formula  space group  method  calculated bandgap energy [eV]
monoclinic MgAl3SiN5  P21, No. 4  DD-r²SCANH  6.78
1T-MoS2  -  r²SCAN+rVV10  0.00